Computed values

At the r2SCAN+rVV10 level, C14H14N4O3S in P2_1 shows an electron density of states mass of 4.4 m_e, an effective density of conduction states at 300 K of 2.3e+20 per cm³, a distance to the next conduction band of 0.00 eV, a hole mass of 24 m_e, a hole density of states mass of 17 m_e and an effective density of valence states at 300 K of 1.8e+21 per cm³.

At the r2SCAN+rVV10 level, RbAg2InBr6 in R3 shows an electron density of states mass of 0.35 m_e, an effective density of conduction states at 300 K of 5.3e+18 per cm³, a distance to the next conduction band of 1.65 eV, a hole mass of 1.7 m_e, a hole density of states mass of 6.4 m_e and an effective density of valence states at 300 K of 4e+20 per cm³.

At the DFT-r2SCAN level, CsKRuF6 (cesium potassium ruthenium fluoride) in Cm shows an electron density of states mass of 31 m_e, an effective density of conduction states at 300 K of 4.4e+21 per cm³, a distance to the next conduction band of its spin of 0.03 eV, a hole mass of 26 m_e, a hole density of states mass of 20 m_e and an effective density of valence states at 300 K of 2.3e+21 per cm³.

According to DFT-r2SCAN, BaCdZn2F8 (barium cadmium zinc fluoride) in P-1 has an electron density of states mass of 0.57 m_e, an effective density of conduction states at 300 K of 1.1e+19 per cm³, a distance to the next conduction band of 2.70 eV, a hole mass of 8.5 m_e, a hole density of states mass of 9.2 m_e and an effective density of valence states at 300 K of 7e+20 per cm³.